First-principles data

rearranged form of amorphous SiO2 with F, one impact of a neutral 5 eV F atom, incident along the normal, aimed at a point 0.1 Å from the highest Si atom, on a line that passes 0.89 Å from F 0.8 Å above the top and 0.10 Å from Si 0.4 Å below the top, slab at 0 K, depths below the host's highest atom, negative above it by r2SCAN molecular dynamics (remark: one trajectory, not a mean; a learned potential made the glass) -> projectile's kinetic energy 1.3 fs into the simulation 5.02 eV, projectile's kinetic energy 10.1 fs into the simulation 5.06 eV, projectile's kinetic energy 19 fs into the simulation 4.42 eV, projectile's kinetic energy 24.8 fs into the simulation 2.68 eV, projectile's kinetic energy 32.3 fs into the simulation 1.87 eV, projectile's kinetic energy 47 fs into the simulation 1.59 eV
uncovered Pt(111) substrate, one impact of a neutral 6.8 eV Xe atom, incident at 30° from the normal, on a line that passes 1.91 Å from Pt at the top and 0.58 Å from Pt at the top, slab at 0 K, depths below the host's highest atom, negative above it by r2SCAN molecular dynamics (remark: one trajectory, not a mean) -> projectile's kinetic energy 1.3 fs into the simulation 6.86 eV, projectile's kinetic energy 24 fs into the simulation 6.91 eV, projectile's kinetic energy 44.4 fs into the simulation 6.91 eV, projectile's kinetic energy 64.9 fs into the simulation 6.59 eV, projectile's kinetic energy 86.6 fs into the simulation 5.05 eV, projectile's kinetic energy 119.7 fs into the simulation 1.50 eV
p(2×2)-reconstructed clean Si(100) with buckled dimers, one impact of a neutral 35 eV Ar atom, incident along the normal, on a line that passes 1.79 Å from Si at the top and 0.84 Å from Si 1.4 Å below the top, slab at 0 K, depths below the host's highest atom, negative above it by r2SCAN molecular dynamics (remark: one trajectory, not a mean) -> projectile's kinetic energy 31.9 fs into the simulation 18.88 eV, projectile's kinetic energy 33.2 fs into the simulation 17.51 eV, projectile's kinetic energy 81.6 fs into the simulation 1.64 eV, projectile's kinetic energy 210.7 fs into the simulation 1.42 eV, projectile's kinetic energy 303.7 fs into the simulation 1.73 eV, projectile's kinetic energy 387.7 fs into the simulation 1.75 eV
uncovered Cu(111) substrate, one impact of a neutral 5 eV F atom, incident along the normal, aimed at a point 0.1 Å from the highest Cu atom, on a line that passes 0.10 Å from Cu at the top and 1.36 Å from Cu 2.1 Å below the top, slab at 0 K, at the moment of the greatest force on the projectile by r2SCAN molecular dynamics (remark: the total energy wasn't well conserved; one trajectory, not a mean) -> projectile kinetic energy 0.25 eV